crystal & space group & method & remark & result \\
\hline
KCu$_2$(SO$_4$)$_2$(OH)·H$_2$O & Cm, No. 8 & HSE06 & - & theoretical minimum direct band gap 4.22 eV \\
C$_5$H$_8$NO$_3$PS & P2$_1$/c, No. 14 & HSE06 & - & theoretical minimum direct band gap 3.61 eV; theoretical E$_g$^SOC 3.60 eV \\
HoAgTe$_2$ & P$\bar{4}$2$_1$m, No. 113 & HSE06 & 4f levels left out & theoretical minimum direct band gap 1.45 eV; theoretical E$_g$^SOC 1.34 eV; theoretical lowest direct bandgap including spin-orbit interaction 1.38 eV \\
K$_2$AsP$_2$ & Fmmm, No. 69 & HSE06 & - & theoretical minimum direct band gap 1.15 eV; theoretical E$_g$^SOC 1.15 eV \\
SiBr$_2$Cl$_2$ & C2/c, No. 15 & HSE06 & - & theoretical minimum direct band gap 5.93 eV; theoretical E$_g$^SOC 5.76 eV \\
Fe$_3$(PO$_4$)$_2$·4H$_2$O & P2$_1$/c, No. 14 & HSE06 & - & theoretical minimum direct band gap 4.15 eV \\
Bi$_2$CuO$_3$(SO$_4$) & C2/c, No. 15 & HSE06 & - & theoretical minimum direct band gap 3.92 eV; theoretical E$_g$^SOC 3.84 eV \\
KTaB$_2$O$_6$ & Pmn2$_1$, No. 31 & HSE06 & - & theoretical minimum direct band gap 5.58 eV; theoretical E$_g$^SOC 5.24 eV; theoretical lowest direct bandgap including spin-orbit interaction 5.52 eV \\
Ag$_{13}$(AsO$_4$)$_3$I$_4$ & P2$_1$/m, No. 11 & r²SCAN & - & theoretical minimum direct band gap 1.00 eV; theoretical E$_g$^SOC 0.79 eV \\
Cs$_3$Ag$_2$O$_4$ & Cmcm, No. 63 & HSE06 & - & theoretical minimum direct band gap 2.09 eV \\
YbBr$_2$ & Pnnm, No. 58 & HSE06 & - & theoretical minimum direct band gap 3.18 eV; theoretical E$_g$^SOC 2.56 eV; theoretical lowest direct bandgap including spin-orbit interaction 2.56 eV \\
K2LiVO4 & C2/m & HSE06 & - & theoretical minimum direct band gap 5.70 eV; theoretical E$_g$^SOC 5.65 eV \\
MgSO$_3$ & Pnma, No. 62 & HSE06 & - & theoretical minimum direct band gap 7.00 eV; theoretical E$_g$^SOC 6.64 eV \\
AgMnAuO4 & Imma & HSE06 & - & theoretical minimum direct band gap 1.39 eV; theoretical E$_g$^SOC 1.34 eV \\
BaAg$_2$SiSe$_2$S$_2$ & C2, No. 5 & r2SCAN+rVV10 & - & theoretical minimum direct band gap 1.28 eV \\
KNiCoCl$_6$ & P312, No. 149 & HSE06 & - & theoretical minimum direct band gap 3.30 eV \\